Calculated properties

wurtzite AlN, complex of a N vacancy and S replacing N, charge state -1, total spin 1/2, approximate point group C1 by r²SCAN on HSE06 geometries → net spin on all the Al atoms 0.71 electrons, net spin on all the N atoms 0.28 electrons, net spin on all the S atoms 0.01 electrons